DFT results

Q: What does GFN1-xTB (tight binding) give for InN ((0001) plane strained biaxially by +2.4%)?
A: The lowest optical phonon at the zone centre (negative if imaginary) is 67.41 cm⁻¹.

Task: estimate the SevenNet-l3i5 (machine-learned potential) result for rhombohedral InGa₆N₂Sb₅ (R3m).
Answer: volume 24.6 Å³/atom